With r2SCAN+rVV10, we obtain for the tungsten molybdenum silicide W2MoSi6 [C222] an atomic volume of 13.3 A^3/atom.